Calculated properties

PET-OMat-S (machine-learned potential) predicts that WTi4C5 (R-3m) (+1.2% uniaxial strain along [0001]) has an elastic strain energy of 1.762 meV per atom and a uniaxial stress σ (positive in tension) of 4.711 GPa.
DFT (PBE) gives TaNbO4 (Cmmm) (at 12 GPa) a volume per atom of 11.4 Å^3/atom.
PET-OMat-S (machine-learned potential) predicts that Mg2Zn4S3Te3 (P3m1, No. 156) has a G_Hill of 19.83 GPa, a polycrystalline Young's modulus (Hill) of 52.35 GPa, a C11 of 83.10 GPa, a C12 of 40.89 GPa, a C13 of 25.09 GPa and a C33 of 87.90 GPa.
DFT (PBE) gives ZrZnP (P-62m, No. 189) (-1.2% uniaxial strain along [0001]) a volume per atom of 16.1 Å^3/atom.
DFT (PBEsol) predicts that a 2D sheet of Mo3S5Te (+1% biaxial strain in its plane) has an effective mass of electrons of 0.46 m_0.
DFT (PBEsol) predicts that B3NPAs (P3m1) has a volume per atom of 10.4 Å^3/atom.
HSE06 hybrid DFT predicts that SnTiO2Se (Pmm2, No. 25) (at 20 GPa) has a calculated bandgap energy of 0.00 eV.
MACE-MPA-0+D3(BJ) (machine-learned potential) gives BiGa2N3 (P3m1, No. 156) a G_Hill of 38.25 GPa, a polycrystalline Young's modulus (Hill) of 104.7 GPa, a C11 of 235.8 GPa, a C12 of 92.75 GPa, a C13 of 73.29 GPa and a C33 of 249.7 GPa.